DFT results

Q: What does PBEsol ΔSCF on r2SCAN+rVV10 geometries give for a surface Cu atom (bonded to 9 Cu, and to I of the adsorbate; level with the adsorbate-free surface's top heavy atom; one of 5 alike) beside reacted SiH2I2 (split into H2ISi (on Cu) and I (on Cu)) on clean Cu(111) (adsorbed at an areal density of 1.14/nm²) (remark: its lab check passed, but had no case like this; other products may be lower)?
A: The core-level Cu 2p3/2 binding energy (from the Fermi level, calibrated to one measured line) is 932.71 eV and the core-level Cu 2p3/2 binding-energy shift (relative to the substrate's own line) is -0.11 eV.